{"compound": "SiGe₄", "space_group": "No. 166", "system": "-1% (11-20) biaxial strain", "method": "Tersoff (force field)", "V/N [A^3/atom]": 21.7}
{"compound": "SrCu6As2", "space_group": "P4/mmm", "method": "PET-OMAD-S (machine-learned potential)", "V/N [A^3/atom]": 15.5}